Calculated properties

evGW0@r²SCAN run on GeS2 (I-42d), Ru substituting for Ge, 1 in 10 finished: theoretical widest band gap in the vicinity of the Fermi level = 1.622 eV, theoretical electronic gap between occupied and empty levels = 1.622 eV; vs experiment: undoped GeS2 (amorphous, glass): optical gap 3.2 eV (approximate)
MACE-MPA-0 (machine-learned potential) run on SnAuSbTe₃ (P2₁/m), Cl_Te (next to 3 Au, 1 Sb and 2 Sn), site fraction 1/12 finished: substitutional energy = -1.04 eV
r²SCAN+rVV10 run on Hf2TaSi2 (P4/mbm), (100) surface, 10.2 Å film finished: workfunction = 4.07 eV
DFT-PBEsol run on Zn₂Pt₃Ti₂ (R3̄m), Ga_Zn, site fraction 1/8 finished: density of electronic states g(E) within roughly 0.4 eV on either side of the Fermi level = 0.588 states/eV per atom
PBEsol+DMFT run on VMg₂Br₆ (C2/m), 2D sheet, 2-layer finished: largest long-lived d-shell local moment in the paramagnetic state = 2.990 Bohr magnetons, max. d-shell μ_inst = 3.072 Bohr magnetons
PET-OMat-S (machine-learned potential) run on La3Rh2In3 (P-62m), (10-10) surface, 13.2 Å film finished: surface energy γ = 0.86 J/m2
DFT-HSE06 run on stannite CdCu₂GeSe₄, Br_Se, site fraction 1/16 finished: theoretical electronic gap between occupied and empty levels = 0.000 eV
DFT (LDA) run on IrSbP(010) surface (P2₁/c), 9.3 Å thick (remark: doubtful: it includes the strain energy of another functional's geometry) finished: surface energy γ = 1.72 J/m2
DFT-HSE06 run on Zr₂ScN₃, (101̄0) surface slab, ~11 Å thick ({211} of the parent cubic lattice), outermost N replaced by C finished: density of electronic states g(E) within roughly 0.2 eV on either side of the Fermi level = 0.309 states/eV per atom
DFT-PBEsol run on Ca2Rh3Ni (R-3m), neutral C interstitial, 24-atom cell, from the pure elements (remark: doubtful: the cell, or its vacuum, may be too small for this result) finished: defect formation enthalpy ΔHf = 0.48 eV
DFT-PBEsol run on stannite SnCdCu₂S₄ (I4̄2m), Cr_Cd, site fraction 1/4 finished: total spin magnetic moment of the cell = 3.928 Bohr magnetons, largest atomic spin magnetic moment = 3.308 Bohr magnetons
DFT-PBEsol run on SnS₂ (I4₁/amd), Ca_Sn, site fraction 1/8 finished: lattice parameter along the a axis = 7.345 Å, unit-cell parameter c = 10.70 Å, average bond length at the dopant site (6 nearest neighbors) = 2.806 Å, change in cell volume per atom = 3.560 %